Computed values

r²SCAN+U+rVV10 run on Fe2I8Pb [C2/m] finished: mean Pb Bader volume = 26.8 Å3, mean Fe Bader volume = 14.1 Å3, mean I Bader volume = 49.9 Å3
r2SCAN run on Be12Fe [I4/mmm] finished: mean Fe Bader volume = 13.5 Å3, mean Be Bader volume = 3.5 Å3
r2SCAN run on NbSn6V6 [P6/mmm] finished: mean Nb Bader volume = 18.1 Å3, mean V Bader volume = 12.4 Å3, mean Sn Bader volume = 23.8 Å3
r2SCAN run on BBiO4Sr [P21/c] finished: mean Sr Bader volume = 17.5 Å3, mean Bi Bader volume = 19.7 Å3, mean B Bader volume = 1.6 Å3, mean O Bader volume = 15.5 Å3
r2SCAN run on barylite-2O BaBe2O7Si2 finished: mean Ba Bader volume = 23.8 Å3, mean Be Bader volume = 1.4 Å3, mean Si Bader volume = 2.7 Å3, mean O Bader volume = 14.6 Å3
r²SCAN+rVV10 run on BrCuHgSe [Pmma] finished: mean Cu Bader volume = 15.2 Å3, mean Hg Bader volume = 25.9 Å3, mean Se Bader volume = 27.9 Å3, mean Br Bader volume = 32.5 Å3
r²SCAN+U run on F3K2MnO4S [Pbcn] finished: mean K Bader volume = 20.3 Å3, mean Mn Bader volume = 7.6 Å3, mean S Bader volume = 3.5 Å3, mean O Bader volume = 16.7 Å3, mean F Bader volume = 15.4 Å3
r2SCAN run on Al3RuSc3Sn2 [P-62m] finished: mean Sc Bader volume = 12.2 Å3, mean Ru Bader volume = 35.1 Å3, mean Al Bader volume = 11.2 Å3, mean Sn Bader volume = 35.5 Å3
r2SCAN run on LaRhSn [C2/m] finished: mean La Bader volume = 23.0 Å3, mean Rh Bader volume = 23.0 Å3, mean Sn Bader volume = 27.4 Å3
r2SCAN run on ZrCu4Al [P6/mmm] finished: mean Zr Bader volume = 14.2 Å3, mean Cu Bader volume = 15.1 Å3, mean Al Bader volume = 10.3 Å3
r2SCAN run on AgAu14Bi [P4/mmm] finished: mean Ag Bader volume = 15.8 Å3, mean Au Bader volume = 18.4 Å3, mean Bi Bader volume = 19.1 Å3
r2SCAN run on IIrNaO6 [P312] finished: mean Na Bader volume = 8.6 Å3, mean Ir Bader volume = 12.4 Å3, mean I Bader volume = 9.6 Å3, mean O Bader volume = 14.6 Å3
r2SCAN run on Au3PtSc4 [Pmmm] finished: mean Sc Bader volume = 10.7 Å3, mean Pt Bader volume = 27.4 Å3, mean Au Bader volume = 27.1 Å3
r²SCAN+rVV10 run on C9H11Br2NO5 [P-1] finished: mean C Bader volume = 7.0 Å3, mean H Bader volume = 5.7 Å3, mean O Bader volume = 15.6 Å3, mean N Bader volume = 5.9 Å3, mean Br Bader volume = 34.8 Å3
r2SCAN run on Ca2Si3Zn2 [Cmcm] finished: mean Ca Bader volume = 13.7 Å3, mean Zn Bader volume = 16.2 Å3, mean Si Bader volume = 24.5 Å3
r2SCAN run on ordered Hg0.2Cd0.8F2 [R-3m] finished: mean Hg Bader volume = 17.0 Å3, mean Cd Bader volume = 13.7 Å3, mean F Bader volume = 12.7 Å3
r2SCAN run on H7MgNdNi4 [F-43m] finished: mean Nd Bader volume = 18.5 Å3, mean Mg Bader volume = 5.5 Å3, mean Ni Bader volume = 12.4 Å3, mean H Bader volume = 5.4 Å3
r²SCAN+rVV10 run on C11H12N2S [P-1] finished: mean C Bader volume = 9.4 Å3, mean H Bader volume = 6.5 Å3, mean N Bader volume = 13.4 Å3, mean S Bader volume = 24.1 Å3
r²SCAN+rVV10 run on ScTe [Fm-3m] finished: mean Sc Bader volume = 12.6 Å3, mean Te Bader volume = 37.7 Å3
r2SCAN run on F4KMoNaO2 [P4/nmm] finished: mean K Bader volume = 18.3 Å3, mean Na Bader volume = 8.4 Å3, mean Mo Bader volume = 8.4 Å3, mean O Bader volume = 17.9 Å3, mean F Bader volume = 15.6 Å3
r²SCAN+rVV10 run on Br4KLiSr [P21/m] finished: mean K Bader volume = 22.5 Å3, mean Li Bader volume = 3.5 Å3, mean Sr Bader volume = 19.8 Å3, mean Br Bader volume = 42.0 Å3
r2SCAN run on Ca2Ge3Pt5 [Ibam] finished: mean Ca Bader volume = 13.4 Å3, mean Pt Bader volume = 22.7 Å3, mean Ge Bader volume = 15.8 Å3
r2SCAN run on Fr3H7W [Fmm2] finished: mean Fr Bader volume = 41.6 Å3, mean W Bader volume = 16.8 Å3, mean H Bader volume = 11.3 Å3
r²SCAN+rVV10 run on Cl6NaO2Re2 [Immm] finished: mean Na Bader volume = 9.6 Å3, mean Re Bader volume = 11.6 Å3, mean O Bader volume = 11.9 Å3, mean Cl Bader volume = 26.8 Å3
r2SCAN run on HoIn2Ni9 [P4/mbm] finished: mean Ho Bader volume = 15.3 Å3, mean Ni Bader volume = 12.5 Å3, mean In Bader volume = 16.1 Å3
r2SCAN run on Ga2Sn2Zr5 [Cmce] finished: mean Zr Bader volume = 17.0 Å3, mean Ga Bader volume = 23.2 Å3, mean Sn Bader volume = 32.3 Å3
r2SCAN run on La2NiN [Cmcm] finished: mean La Bader volume = 22.5 Å3, mean Ni Bader volume = 19.9 Å3, mean N Bader volume = 17.0 Å3
r2SCAN run on Ag6F3S2 [P-1] finished: mean Ag Bader volume = 18.3 Å3, mean S Bader volume = 19.9 Å3, mean F Bader volume = 13.3 Å3
r²SCAN+rVV10 run on Am2CuFrS4 [Cmcm] finished: mean Fr Bader volume = 36.4 Å3, mean Cu Bader volume = 13.2 Å3, mean Am Bader volume = 20.7 Å3, mean S Bader volume = 27.8 Å3
r2SCAN run on Li2O4PbRb2 [C2/m] finished: mean Rb Bader volume = 22.7 Å3, mean Li Bader volume = 2.9 Å3, mean Pb Bader volume = 14.5 Å3, mean O Bader volume = 16.1 Å3
r2SCAN run on monoclinic CsHO4S finished: mean Cs Bader volume = 36.0 Å3, mean H Bader volume = 1.3 Å3, mean S Bader volume = 3.8 Å3, mean O Bader volume = 18.0 Å3
r2SCAN run on Fe2S3Sb [Pm] finished: mean Fe Bader volume = 9.9 Å3, mean Sb Bader volume = 20.4 Å3, mean S Bader volume = 18.6 Å3